Computed values

Pt2Mo-type VNi2 in Immm (-0.8% biaxial strain in the (001) plane) was studied in HSE06, where its calculated band gap equals 0.00 eV.